First-principles data

We ran r²SCAN on an O atom (bonded to 2 In and 2 Zn; 3.08 Å from the defect) at an O vacancy (charge 0; the missing O was bonded to 2 In and 1 Ga; nearest metals In at 1.7 Å, In at 1.8 Å, Ga at 2.2 Å, Ga at 2.9 Å and In at 3.4 Å) in InGaZnO4 (amorphous, low density, 5.24 g/cm³) (remark: not checked against measurements; a learned potential made the glass; with the core hole its sign may differ) and found that its initial-state ΔBE(O 1s) vs. the O mean in the defect-free film is 0.33 eV and its O 1s binding energy shift without final-state effects, relative to the same atom in the absence of the defect is -0.12 eV.
We ran r²SCAN on an O atom (bonded to 2 In, 1 Ga and 1 Zn; 3.13 Å from the defect) at an O vacancy (charge +2; the missing O was bonded to 2 In and 1 Zn; nearest metals In at 2.2 Å, In at 2.5 Å, Zn at 2.7 Å, Ga at 3.4 Å and Ga at 3.5 Å) in amorphous oxide with a metal composition of In:Ga:Zn = 1:3:2 (remark: not checked against measurements; a learned potential made the glass; includes a lasting rearrangement of the glass; without the cell's charged background, about 0.2 eV higher per unit of positive charge; with the core hole its sign may differ) and found that its initial-state ΔBE(O 1s) vs. the O mean in the defect-free film is 0.66 eV and its O 1s binding energy shift without final-state effects, relative to the same atom in the absence of the defect is 0.44 eV.
We ran r²SCAN on an O atom (bonded to 1 In and 2 Zn; 3.42 Å from the defect) at interstitial H (charge -1; as H on metal; nearest metals Zn at 1.7 Å, In at 1.9 Å, Zn at 2.5 Å, Ga at 3.0 Å and In at 3.1 Å) in amorphous oxide with a metal composition of In:Ga:Zn = 3:1:1 (remark: not checked against measurements; a learned potential made the glass; usually not the lowest form at this charge; without the cell's charged background, about 0.2 eV higher per unit of positive charge; with the core hole its sign may differ) and found that its initial-state ΔBE(O 1s) vs. the O mean in the defect-free film is -0.21 eV and its O 1s binding energy shift without final-state effects, relative to the same atom in the absence of the defect is -0.18 eV.
We ran r²SCAN on an O atom (bonded to 4 In; 3.26 Å from the defect) at interstitial H (charge -1; as H on metal; nearest metals In at 1.9 Å, In at 2.0 Å, Ga at 2.6 Å, Ga at 3.1 Å and In at 3.1 Å) in amorphous oxide with a metal composition of In:Ga:Zn = 2:2:1 (remark: not checked against measurements; a learned potential made the glass; usually not the lowest form at this charge; without the cell's charged background, about 0.2 eV higher per unit of positive charge; with the core hole its sign may differ) and found that its initial-state ΔBE(O 1s) vs. the O mean in the defect-free film is -0.01 eV and its O 1s binding energy shift without final-state effects, relative to the same atom in the absence of the defect is 0.04 eV.
When an O atom (neighbours Ga at 1.87 Å (which has 4 O), Ga at 1.91 Å (4 O), Zn at 2.00 Å (4 O), Zn at 2.38 Å (5 O)) in a-Ga-Zn-O (cation ratio Ga:Zn = 1:2) (defect-free, quenched sample 2) is calculated with r²SCAN (remark: not checked against measurements; a learned potential made the glass), the initial-state ΔBE(O 1s) vs. the O mean in the defect-free film is 0.28 eV.
We ran r²SCAN on an O atom (bonded to 1 In and 4 Zn; to 4 Zn without the defect; 3.32 Å from the defect) at an O vacancy (charge +2; the missing O was bonded to 2 Ga and 1 Zn; nearest metals Zn at 2.6 Å, Ga at 3.0 Å, Zn at 3.1 Å, Ga at 3.1 Å and In at 3.1 Å) in amorphous oxide with a metal composition of In:Ga:Zn = 1:1:4 (remark: not checked against measurements; a learned potential made the glass; includes a lasting rearrangement of the glass; without the cell's charged background, about 0.2 eV higher per unit of positive charge; with the core hole its sign may differ) and found that its initial-state ΔBE(O 1s) vs. the O mean in the defect-free film is 0.25 eV and its O 1s binding energy shift without final-state effects, relative to the same atom in the absence of the defect is 0.24 eV.
When an O atom (bonded to 3 In and 1 Ga; 3.27 Å from the defect) at interstitial H (charge +1; as a hydroxyl; nearest metals In at 2.6 Å, In at 2.6 Å, Ga at 2.8 Å, In at 2.8 Å and In at 3.2 Å) in amorphous In-Ga oxide (In:Ga = 3:1) is calculated with r²SCAN (remark: not checked against measurements; a learned potential made the glass; includes a lasting rearrangement of the glass; without the cell's charged background, about 0.2 eV higher per unit of positive charge; with the core hole its sign may differ), the initial-state ΔBE(O 1s) vs. the O mean in the defect-free film is 0.40 eV and the O 1s binding energy shift without final-state effects, relative to the same atom in the absence of the defect is 0.39 eV.
When an O atom (bonded to 2 In and 1 Ga; 3.50 Å from the defect) at an O vacancy (charge 0; the missing O was bonded to 3 In and 1 Zn; nearest metals Zn at 1.7 Å, In at 1.8 Å, In at 2.2 Å, In at 2.6 Å and Zn at 3.5 Å) in amorphous In-Ga-Zn oxide (In:Ga:Zn = 2:1:1) is calculated with r²SCAN (remark: not checked against measurements; a learned potential made the glass; with the core hole its sign may differ), the initial-state ΔBE(O 1s) vs. the O mean in the defect-free film is -0.35 eV and the O 1s binding energy shift without final-state effects, relative to the same atom in the absence of the defect is -0.15 eV.
When an O atom (bonded to 3 In and 1 Zn; 3.20 Å from the defect) at an O vacancy holding two H (charge +2; as one H on metal and a hydroxyl; the missing O was bonded to 2 In, 1 Ga and 1 Zn; nearest metals In at 2.1 Å, Zn at 2.2 Å, In at 2.2 Å, Ga at 2.4 Å and Ga at 3.7 Å) in amorphous oxide with a metal composition of In:Ga:Zn = 10:1:1 is calculated with r²SCAN (remark: not checked against measurements; a learned potential made the glass; without the cell's charged background, about 0.2 eV higher per unit of positive charge; with the core hole its sign may differ), the initial-state ΔBE(O 1s) vs. the O mean in the defect-free film is 0.11 eV and the O 1s binding energy shift without final-state effects, relative to the same atom in the absence of the defect is 0.34 eV.
We ran r²SCAN on an O atom (bonded to 1 In and 2 Ga; 3.40 Å from the defect) at an O vacancy (charge 0; the missing O was bonded to 3 Ga; nearest metals Ga at 1.5 Å, Ga at 1.7 Å, Ga at 2.6 Å, Ga at 3.4 Å and Zn at 3.4 Å) in amorphous In-Ga-Zn oxide (In:Ga:Zn = 1:2:1) (remark: not checked against measurements; a learned potential made the glass; with the core hole its sign may differ) and found that its initial-state ΔBE(O 1s) vs. the O mean in the defect-free film is -0.44 eV and its O 1s binding energy shift without final-state effects, relative to the same atom in the absence of the defect is -0.25 eV.
We ran r²SCAN on an O atom (bonded to 2 Ga and 1 Zn; 2.58 Å from the defect) at an O vacancy holding one H (charge -1; as H on metal; the missing O was bonded to 3 Ga; nearest metals Ga at 1.4 Å, Ga at 1.6 Å, Ga at 2.2 Å, Ga at 3.4 Å and Zn at 3.4 Å) in a-Ga-Zn-O (cation ratio Ga:Zn = 2:1) (remark: not checked against measurements; a learned potential made the glass; metals trap two of the electrons, and in HSE06 such forms are almost never as stable as charge +1; without the cell's charged background, about 0.2 eV higher per unit of positive charge; with the core hole its sign may differ) and found that its initial-state ΔBE(O 1s) vs. the O mean in the defect-free film is -0.22 eV and its O 1s binding energy shift without final-state effects, relative to the same atom in the absence of the defect is -0.92 eV.
When an O atom (bonded to 2 In and 1 Zn; 3.54 Å from the defect) at an O vacancy (charge +2; the missing O was bonded to 2 In, 1 Ga and 1 Zn; nearest metals Ga at 2.1 Å, In at 2.4 Å, In at 2.5 Å, Zn at 2.7 Å and In at 3.0 Å) in amorphous oxide with a metal composition of In:Ga:Zn = 4:2:3 is calculated with r²SCAN (remark: not checked against measurements; a learned potential made the glass; without the cell's charged background, about 0.2 eV higher per unit of positive charge; with the core hole its sign may differ), the initial-state ΔBE(O 1s) vs. the O mean in the defect-free film is 0.14 eV and the O 1s binding energy shift without final-state effects, relative to the same atom in the absence of the defect is 0.23 eV.
We ran r²SCAN on an O atom (bonded to 4 In; 3.11 Å from the defect) at interstitial H (charge -1; as a hydroxyl; nearest metals In at 2.6 Å, Zn at 2.7 Å, In at 2.8 Å, Zn at 2.8 Å and Zn at 2.9 Å) in a-In-Zn-O (cation ratio In:Zn = 1:2) (remark: not checked against measurements; a learned potential made the glass; metals trap two of the electrons, and in HSE06 such forms are almost never as stable as charge +1; includes a lasting rearrangement of the glass; without the cell's charged background, about 0.2 eV higher per unit of positive charge; with the core hole its sign may differ) and found that its initial-state ΔBE(O 1s) vs. the O mean in the defect-free film is 0.49 eV and its O 1s binding energy shift without final-state effects, relative to the same atom in the absence of the defect is 0.06 eV.
When an O atom (bonded to 1 In, 1 Ga and 1 Zn; 2.34 Å from the defect) at interstitial H (charge -1; as H on metal; nearest metals Ga at 1.6 Å, Zn at 1.9 Å, Zn at 2.3 Å, In at 3.0 Å and Zn at 3.2 Å) in amorphous In-Ga-Zn oxide (In:Ga:Zn = 1:1:2) is calculated with r²SCAN (remark: not checked against measurements; a learned potential made the glass; usually not the lowest form at this charge; includes a lasting rearrangement of the glass; without the cell's charged background, about 0.2 eV higher per unit of positive charge; with the core hole its sign may differ), the initial-state ΔBE(O 1s) vs. the O mean in the defect-free film is -0.09 eV and the O 1s binding energy shift without final-state effects, relative to the same atom in the absence of the defect is -0.45 eV.
When an O atom (bonded to 2 In and 1 Ga; 3.57 Å from the defect) at interstitial H (charge +1; as a hydroxyl; nearest metals Ga at 2.4 Å, In at 2.4 Å, Ga at 2.6 Å, Ga at 2.6 Å and In at 2.8 Å) in a-In-Ga-O (cation ratio In:Ga = 2:1) is calculated with r²SCAN (remark: not checked against measurements; a learned potential made the glass; includes a lasting rearrangement of the glass; without the cell's charged background, about 0.2 eV higher per unit of positive charge; with the core hole its sign may differ), the initial-state ΔBE(O 1s) vs. the O mean in the defect-free film is -0.31 eV and the O 1s binding energy shift without final-state effects, relative to the same atom in the absence of the defect is 0.07 eV.
We ran r²SCAN on an O atom (of a hydroxyl; neighbours In at 2.07 Å (which has 5 O), In at 2.16 Å (6 O); H at 0.999 Å; 1.0 Å from the defect) at interstitial H (charge +1; as a hydroxyl; nearest metals In at 2.7 Å, In at 2.8 Å, In at 2.9 Å, In at 3.0 Å and In at 3.1 Å) in amorphous In-Ga-Zn oxide (In:Ga:Zn = 4:1:1) (remark: not checked against measurements; a learned potential made the glass; includes a lasting rearrangement of the glass; without the cell's charged background, about 0.2 eV higher per unit of positive charge; with the core hole its sign may differ) and found that its initial-state ΔBE(O 1s) vs. the O mean in the defect-free film is 0.75 eV and its O 1s binding energy shift without final-state effects, relative to the same atom in the absence of the defect is 0.96 eV.
We ran r²SCAN on an O atom (bonded to 1 In and 3 Zn; 2.95 Å from the defect) at interstitial H (charge +1; as a hydroxyl; nearest metals Zn at 2.6 Å, In at 2.8 Å, Zn at 2.8 Å, In at 2.9 Å and Ga at 3.0 Å) in amorphous oxide with a metal composition of In:Ga:Zn = 5:1:3 (remark: not checked against measurements; a learned potential made the glass; includes a lasting rearrangement of the glass; without the cell's charged background, about 0.2 eV higher per unit of positive charge; with the core hole its sign may differ) and found that its initial-state ΔBE(O 1s) vs. the O mean in the defect-free film is 0.43 eV and its O 1s binding energy shift without final-state effects, relative to the same atom in the absence of the defect is 0.59 eV.
When an O atom (bonded to 4 Zn; 3.63 Å from the defect) at interstitial H (charge -1; as H on metal; nearest metals Zn at 1.6 Å, Zn at 1.9 Å, Zn at 2.4 Å, Zn at 2.4 Å and Zn at 2.9 Å) in a-In-Zn-O (cation ratio In:Zn = 1:5) is calculated with r²SCAN (remark: not checked against measurements; a learned potential made the glass; usually not the lowest form at this charge; without the cell's charged background, about 0.2 eV higher per unit of positive charge; with the core hole its sign may differ), the initial-state ΔBE(O 1s) vs. the O mean in the defect-free film is -0.42 eV and the O 1s binding energy shift without final-state effects, relative to the same atom in the absence of the defect is -0.28 eV.
We ran r²SCAN on an O atom (bonded to 3 Ga; 3.39 Å from the defect) at interstitial H (charge +1; as a hydroxyl; nearest metals Ga at 2.4 Å, Ga at 2.5 Å, Ga at 2.6 Å, Ga at 2.7 Å and Ga at 3.2 Å) in amorphous Ga2O3 (remark: not checked against measurements; a learned potential made the glass; without the cell's charged background, about 0.2 eV higher per unit of positive charge; with the core hole its sign may differ) and found that its initial-state ΔBE(O 1s) vs. the O mean in the defect-free film is 0.61 eV and its O 1s binding energy shift without final-state effects, relative to the same atom in the absence of the defect is 0.04 eV.